## Au2Cu4Pt3(100) surface in C2/m, no. 12, 12.0-Å-thick slab
r²SCAN results
mean nearest-neighbour distance: 2.609 Å
slab thickness d between the centres of the outermost atoms: 10.59 Å
separation of the closest pair of atoms: 2.570 Å

## BaGaInPd(11-20) surface in R3m, no. 160, 6.7-Å-thick slab
PBEsol results
remark: doubtful
density of states N(E) averaged over approximately EF ± 0.2 eV: 0.717 states/eV per atom

## ordered Rb0.8K0.2H in R-3m, no. 166, Ca substituting for Rb (Ca_{Rb}) (site 2 of 2), site fraction 1/12
r²SCAN results
ΔE_sub: 0.3 eV

## O6Pb2SnTi in R3, no. 146, Bi substituting for Pb (Bi_{Pb}) (site 2 of 2), site fraction 1/8
PBEsol results
remark: doubtful: the moment doesn't fit the electron count, so bands are partly filled on this k-mesh
net spin magnetization integrated over the cell: 0.778 μ_B
largest on-site spin moment: 0.116 μ_B

## Hg2Mg3Se3Te2 in Cm, no. 8
HSE06 results
median optical transition energy: 5.439 eV

## MgSe4TeZn4 in Imm2, no. 44
LDA results
computed minimum vertical band gap: 1.079 eV

## Bi2Cl7Tl in P-1, no. 2, neutral Cl vacancy (V_{Cl}) (site 5 of 7), 40-atom host supercell
DD-r²SCANH results
computed maximum gap around the Fermi energy: 2.636 eV
computed occupied-unoccupied gap: 2.093 eV
net spin magnetization integrated over the cell: 1 μ_B
largest on-site spin moment: 0.355 μ_B

## Cu3SbSe4 in I-42m, Ti substituting for Sb, 1 in 4
AM05 results
density of states N(E) averaged over approximately EF ± 0.4 eV: 0.435 states/eV per atom